Task: estimate the r2SCAN result for KCu3Te2 (C2/m).
Answer: theoretical density 5.74 g/cm^3, E_compound − E_competing phases 22 meV per atom and crystal binding energy relative to isolated atoms 3.24 eV/atom

Q: What does r2SCAN give for rhombohedral Li3MgPt2Ge2 (R3m)?
A: The theoretical density is 8.46 g/cm^3, the E_compound − E_competing phases is 0 meV per atom, the crystal binding energy relative to isolated atoms is 3.85 eV/atom and the electronic DOS g(E_F) is 0.31 per eV per atom.

Task: estimate the r2SCAN+rVV10 result for orthorhombic ScSeI (Pmmn).
Answer: theoretical density 4.51 g/cm^3, E_compound − E_competing phases -3 meV per atom and crystal binding energy relative to isolated atoms 4.53 eV/atom

Task: estimate the r2SCAN result for LiGaTeCl2 (Pmn21).
Answer: theoretical density 3.35 g/cm^3, E_compound − E_competing phases 39 meV per atom and crystal binding energy relative to isolated atoms 3.16 eV/atom